Calculated properties

DD-r2SCAN gives Tc_In in bixbyite indium oxide (6-fold O-coordinated In site, mean distance 2.19 Å, total magnetic moment 1 μB for q = +3 and 2 μB for q = +2) (remark: the host also self-traps holes; such barriers missed their lab check, and real ones can be far lower) a nonradiative hole capture barrier in the Marcus approximation, charge state +2 before capture of 0.00 eV. HSE06 gives a regular silicon–oxygen bond near the interface of amorphous SiO2 on β-Ga2O3(-201) (1.7 Å into the amorphous SiO2 from interface 1, total charge 0, reaction: Si-O + H2 → Si-H + H-O) (remark: one path at one site in one model; the bonds that change differ from those named; an end point may not be fully relaxed; not checked against measurements) a FS energy referenced to the separated reactants, neutral site and gas-phase H2 of 0.23 eV. r2SCAN gives interfacial diffusion of Zr at the Ru(0001)/TiN(111) coincidence interface with Ti-terminated TiN (16:13 lattice match, 13.9° rotation, strains of 0.3% and 0.3% in TiN) (remark: this method missed its lab check; an idealized interface) an E_segr vs the solute in its ground-state site in bulk Ru (<0 = bound) of -0.33 eV. HSE06 predicts that Co_Al in aluminum nitride (AlN) (charge -1, spin 3/2, about C3v symmetry, nucleus: N with 3 Al at 1.84 Å and 1 Co at 2.03 Å, 2.03 Å from the atom with the most spin) has a principal component of A(¹⁴N) with the smallest absolute value of 2.89 MHz, a principal component of A(¹⁴N) with the second-largest magnitude of 2.89 MHz, a largest-magnitude principal component of the nitrogen-14 hyperfine interaction of 5.21 MHz and a core contribution to A_iso(¹⁴N) of -0.73 MHz. r2SCAN+rVV10 predicts that the etch step (*Si)(*SiH)2Si• + FNO(g) → (*Si)(*SiH)2SiF + NO(g) (the dangling bond taking F from FNO) on (110)-oriented silicon in which every top surface atom carries one H atom (1.25 nm² supercell) (remark: other bonds change too) has a Si-F distance at the transition state (a bond that the reaction forms) of 2.45 Å and a scissile F–N bond length in the transition structure of 1.73 angstrom. r2SCAN ΔSCF on r2SCAN+rVV10 geometries gives an O atom (bonded to C; O-C 1.14 Å; one of 2 alike) of intact adsorbed Cr(CO)6 on surface-hydroxylated m-HfO2(-111) (2.3 OH_t and 2.3 OH_br per nm²) (adsorption density 0.76 nm⁻²) (remark: not checked against measurements; a bond of the surface opens) an O 1s CLS in the initial-state approximation, relative to O bonded to C in isolated Cr(CO)6 molecules of -0.45 eV. HSE06 on r2SCAN geometries gives Ge (Fd-3m) with Be on 1.56% of the Ge sites (6.8×10²⁰ cm⁻³) (periodic array of neutral dopants, at the undoped r2SCAN lattice, no spin-orbit coupling, conduction band edge taken at L) (remark: not checked against measurements) a cell volume times rms matrix element of the dopant potential between valence states separated by 0.55 Å⁻¹ and lying 0.38 eV from the band edge of 67 eV Å³. rev-vdW-DF2 gives a bilayer of GaSe-type In2SSe (S-In-In-Se from the bottom) on GaSe-type In2SSe (Se-In-In-S from the bottom) in AbbA BccB stacking (sites lettered from the bottom, anions in capitals) (remark: not checked against measurements) a ΔV (top vacuum − bottom vacuum) of 29.4 mV, a rigid-layer shear (C) mode frequency of 15.4 1/cm, a wavenumber of the rigid-layer breathing mode of 25.2 1/cm and an atom-averaged electrostatic potential of the upper layer minus that of the lower layer of 28.5 mV. r2SCAN + defect scattering theory predicts that a complex of a vacant Co site and the vanadium interstitial in cobalt disilicide (CoSi2) [#225] (in a hole beside the vacant site) (remark: not checked against measurements) has a residual resistivity per atomic percent in the dilute limit of 20.5 μΩ cm per at.%. harmonic transition-state theory on RPBE//rev-vdW-DF2 predicts that the conversion of surface-bound Al(CH3)2 and RuCl2(CO)3 into surface-bound Al(CH3)2Cl and RuCl(CO)3 on Ru(0001) (remark: a ligand is bound by another atom than usual; only an estimate, as no saddle converged) has a log₁₀(k_−1/s⁻¹), reverse step, per site with θ = 1 for each reacting adsorbate, T = 300 °C of 8.2. ωB97M-V/C-PCM//B3LYP-D4 gives the HF-mediated aqueous cleavage, with H3O⁺, of the Si-Si bond of SiH(OH)-Si on a cage edge, in a ten-atom silicon cluster model capped with H mimicking a (100) face (3 additional explicit water molecules, 1 M preassociated etchant, associative pathway) (remark: this method missed its lab check) a free energy of the pre-reaction complex with respect to the isolated reactants at 25 °C of 24.7 kJ mol⁻¹, a ΔG at 25 °C from the separated reactants to the first transition state (Si–F bond formation with hydrogen transfer) of 88.2 kJ mol⁻¹, a ΔG(INT) vs. separated reactants (adduct, 25 °C) of 87.5 kJ mol⁻¹, a ΔG‡ of TS2 for Si–Si scission with 2 H transfers at 25 °C, measured from the separated reactants of 119.3 kJ mol⁻¹ and a relative Gibbs energy of the post-reaction complex (25 °C, separated reactants as zero) of -72.8 kJ mol⁻¹. HSE06 gives near-interface N_O plus H in an a-Al2O3/a-In3GaZn2O8 stack (depth in a-In3GaZn2O8 = 2.4 Å, relative to interface 1) (remark: one site in one model) a net spin moment of the cell at charge +2 of 0.00 Bohr magnetons. DD-PBE0 on HSE06 geometries gives the Va_O-Zn_Ga associate in IGZO (InGaZnO4) [#10] (Ga and Zn ordered in rows, charge 0, spin 1/2, on the O site with 2 Ga and 2 Zn at a mean 1.99 Å, about Cs symmetry, nucleus: In with 6 O at 2.16 to 2.21 Å, 4.86 Å from the atom with the most spin, mean of 2 alike) (remark: this charge is never the stable one) a ¹¹⁵In nuclear quadrupole coupling constant of 153 MHz and a spin-up minus spin-down electron count in the atom's Voronoi cell of 0.002 electrons. rev-vdW-DF2//r2SCAN+rVV10 gives the reaction Zn(CH3)2(g) → ZnCH3* + CH3* (dissociative adsorption; ZnCH3 goes to the P atom and CH3 to the In atom) at two top atoms that face each other across a trough (bare In and bare P) on clean InP(110) surface (surface cell area 1.47 nm²) (remark: r2SCAN+rVV10 missed its lab check on barriers) an activation energy with respect to the adsorbed reactant of 0.13 eV, an E_TS − E(separated reactants) of -0.50 eV, a ΔE‡_rev of 0.16 eV and an energetic span δE, max(E_j − E_i) with state j after state i of 0.13 eV. rev-vdW-DF2 predicts that a single Ag_Ti substitution 2.2 Å below the (100) surface of TiN (remark: this method missed its lab check on pure metals; run without spin, though it may be magnetic) has an Ag_Ti defect formation energy with chemical potentials from solid Ag and solid Ti of 6.51 eV and an energy of segregation from the corresponding site 4.2 Å deep to this site (negative if favorable) of -0.39 eV. r2SCAN gives Na_Mo in trimolybdenum silicide (Mo3Si) [#223] (remark: not checked against measurements) a dissolution energy of Na with elemental bulk Na and Mo as reference states of 3.36 eV.